First-principles data

When the reaction Ru(CO)5(g) + Al(CH3)3(g) → RuAl(s) + 3/2 C2H6(g) + 5 CO(g) is calculated with ωB97M(2) with measured sublimation enthalpies and rev-vdW-DF2's formation energy of the solid (remark: the same calculation in ωB97M-V missed its lab check), the change in enthalpy on reaction, ΔH, at 298 K is 0.36 eV. We ran r2SCAN+rVV10//rev-vdW-DF2 on adsorbed atomic H on the Al-terminated (001) surface of θ-phase CuAl2 with a preadsorbed N coverage of 8.2 nm⁻² (slab cell with a surface area of 1.46 nm²) (remark: the same calculation in rev-vdW-DF2 missed its lab check on clean surfaces; the surface itself rearranges; the layer rearranges into a lower form than its reference; the search may have missed a lower arrangement of the layer; may include a further rebuilding of the surface) and found that its formation energy relative to H2(g) is -0.15 eV and its change in adsorption energy relative to the clean surface (positive = weaker binding) is -0.08 eV. When Se on O's site in monoclinic ZrO2 (P21/c) (charge +3, spin 1/2, on the O site with 3 Zr at a mean 2.09 Å, about C1 symmetry, nucleus: O with 3 Zr at 2.07 to 2.18 Å, 2.49 Å from the atom with the most spin) is calculated with PBEsol on HSE06 geometries (remark: this charge is never the stable one), the isotropic part of the ¹⁷O hyperfine tensor is -20.4 MHz, the anisotropic ¹⁷O hyperfine coupling constant b (A∥ = a + 2b) is -19.8 MHz, the nuclear quadrupole coupling constant of ¹⁷O is -1.74 MHz and the spin density integrated over the atom's Voronoi cell is 0.130 electrons. We ran rev-vdW-DF2 on r2SCAN+rVV10 geometries on the reaction Si-O + HBr → Si-Br + H-O of one molecule with one Si-O bond in vitreous Si4O5N2 (for one representative 1.66 Å Si–O bond, attacked Si coordinated by 3 O and 1 N, leaving O by 2 Si, Si–O–Si angle 93°) (remark: the same calculation in r2SCAN+rVV10 missed its lab check on reaction energies; a learned potential made the glass; the attacked bond doesn't fully break) and found that its reaction energy relative to the gas-phase molecule and the pristine glass (negative = exothermic) is 1.18 eV. We ran TASK on r2SCAN geometries on H_O-doped MgZnO2 (Pmc2_1, 1.56% of O sites, 6.6×10^20 cm^-3) (ordered alloy, periodic array of neutral dopants, site beside 2 Mg and 2 Zn, at the undoped r2SCAN lattice, site symmetry m, no spin-orbit coupling) (remark: not checked against measurements; another form is close in energy, and other methods may prefer it) and found that its impurity scattering potential for electrons (rms matrix element times cell volume) at q = 0.56 Å⁻¹ and 0.78 eV from the conduction band edge is 120 eV Å³. When the Ir_Be defect in wurtzite BeO is calculated with r2SCAN with HSE06 band edges (remark: a further charge may be stable), the most positive stable charge state is 3 e and the lower limit of the stable charge states is -5 e. We ran RPBE//rev-vdW-DF2 on the loss of one H atom from adsorbed CH3OH to the Ir(111) surface, leaving CH2OH* and H*, at a CO precoverage of 3.9 per nm² (slab cell with a surface area of 1.03 nm²) (remark: the reactant is unbound in this method, so this means little) and found that its activation energy (Ea) relative to the adsorbed reactant state is 1.04 eV. When Mg on Si's site next to P on Si's site in α-quartz SiO2 (P3221) (net spin 0 μB at charge +1 and 1 μB at charge 0, in a metastable form at charge 0) is calculated with r2SCAN (remark: it has rearranged away from the named sites; the spin is unsure; one charge would lose its carrier to a band; such values missed their lab check), the Franck–Condon energy EFC in final charge state 0, from the ground-state geometry of initial charge state +1 is 5.34 eV. Experimentally, Hf (cubic, Im-3m) has a work function of 3.53 eV (high-temperature phase, wire heated in vacuum, thermionic emission). We ran r2SCAN on a (0001)-oriented hexagonal Hf surface (P63/mmc) (20.1 Å thick slab, relaxed (1×1) surface, cleaved between atomic layers 2.52 Å apart) (remark: r2SCAN probably overstates the clean faces' magnetism) and found that its work function is 4.24 eV. When a P vacancy near the interface of Al2O3 on InP(001) with In surface termination (1.9 Å into the InP from interface 2, the lower cation-terminated (001) face of InP against Al2O3, at a site bonded to 4 In, Fermi level at the VBM of InP, against black P) is calculated with HSE06 (remark: one site in one model; not checked against measurements), the E^f (q = -1) is 3.75 eV, the E^f (q = -2) is 5.55 eV and the E^f (q = -3) is 7.31 eV. We ran r2SCAN + T-matrix and Boltzmann transport on the Li_C defect in 4H-SiC (4H, C k site, +1 charge state, off-center Li, resembling a vacancy–interstitial pair, free-carrier scattering neglected, defect concentration 1×10²⁰ cm⁻³) (remark: this method missed its lab check on dopants that give free carriers; the defect's scattering is probably a little low) and found that its average phonon-defect scattering rate at 2 THz is 1.5 ns⁻¹, its average phonon-defect scattering rate at 3 THz is 11 ns⁻¹, its average phonon-defect scattering rate at 4 THz is 69 ns⁻¹, its average phonon-defect scattering rate at 6 THz is 270 ns⁻¹, its average phonon-defect scattering rate at 8 THz is 170 ns⁻¹ and its average phonon-defect scattering rate at 12 THz is 160 ns⁻¹. We ran r2SCAN on an O atom (bonded to 1 In, 1 Ga and 1 Zn; to 2 In, 1 Ga and 1 Zn without the defect; 3.15 Å from the defect) at an O vacancy holding one H (charge -1; as H on metal; the missing O was bonded to 1 In, 1 Ga and 1 Zn; nearest metals Zn at 1.7 Å, In at 1.9 Å, Ga at 2.3 Å, Ga at 2.6 Å and Ga at 3.1 Å) in amorphous-phase InGaZnO4 (remark: such values missed their lab check; a learned potential made the glass; it may ionize in a larger cell; metals trap two of the electrons, and in HSE06 such forms are almost never as stable as charge +1) and found that its C_Q (e²qQ/h) of ¹⁷O is -2.75 MHz and its asymmetry parameter of the nuclear quadrupole interaction is 0.71. We ran PBEsol on HSE06 geometries on a nearest-neighbor N_O–Cu_i pair in α-Al2O3 (R-3c) (charge +3, spin 3/2, about C1 symmetry, nucleus: O with 4 Al at 1.85 to 1.98 Å, 2.58 Å from the atom with the most spin) and found that its isotropic part of the ¹⁷O hyperfine tensor is -3.60 MHz, its anisotropic ¹⁷O hyperfine coupling constant b (A∥ = a + 2b) is -4.08 MHz, its nuclear quadrupole coupling constant of ¹⁷O is 2.51 MHz and its spin density integrated over the atom's Voronoi cell is 0.071 electrons. We ran HSE06 on a nearest-neighbor Mg_Hf–Si_Hf pair in ordered Hf0.5Zr0.5O2 (Pc) (polar orthorhombic phase, Hf and Zr in alternate (001) planes, charge -1, spin 1/2, about C1 symmetry, nucleus: O with 1 Si at 1.60 Å and 1 Zr at 2.20 Å, 2.72 Å from the atom with the most spin) (remark: this charge is never the stable one) and found that its smallest-magnitude principal value of the ¹⁷O hyperfine tensor is -2.14 MHz, its intermediate-magnitude principal value of the ¹⁷O hyperfine tensor is -2.32 MHz, its oxygen-17 hyperfine interaction tensor eigenvalue farthest from zero is -23.2 MHz and its core contribution to the ¹⁷O Fermi contact term is 5.66 MHz. When the band of the bend of OH bonded to two Hf (the higher in wavenumber of 2 such; one mode per cell) at the reacting site after the step O-H* + SiMe3(NMe2) → O-SiMe3* + HNMe2 on amorphous HfO2 with 6.7 OH per nm² (1.2 nm² cell) is calculated with r2SCAN+rVV10 (remark: such values missed their lab check in r2SCAN+rVV10; one small patch, and a learned potential made the glass; the product may have lower forms), the harmonic wavenumber is 950 cm-1 and the harmonic wavenumber ν̃ of the deuterated analogue (D instead of H) is 705 cm-1. We ran LDA on r2SCAN+rVV10 geometries on a shorted capacitor of wurtzite Zn0.67Mg0.33O (0001) between Zr-ended ZrN(111) electrodes (8 cation planes thick, ordered alloy with zigzag chains of the rarer cation, rock-salt ZrN strained to fit the film, single domain) (remark: the same calculation in r2SCAN+rVV10 missed its lab check; an interface reacted; carriers spilled into the film in r2SCAN+rVV10, so barriers and fields reflect a pinned band edge, not the interface; includes any change in the interface's bonding) and found that its n-type SBH difference between polarization states (away from minus toward the electrode) is 0.57 eV.